First-principles data

N diffusion along the Σ3 (112)[1-10] symmetric tilt grain boundary in bcc Mo by PBEsol (remark: the same calculation in r2SCAN missed its lab check) → interstitial N E_m ∥ [11̄0] 1.68 eV, interstitial N E_m ∥ [111̄] 1.79 eV
N diffusion within the Σ5 symmetric tilt grain boundary with (210) boundary plane and [001] tilt axis in fcc Rh by r2SCAN (remark: this method missed its lab check) → interstitial N E_m ∥ [001] 0.68 eV, interstitial N E_m ∥ [12̄0] 0.91 eV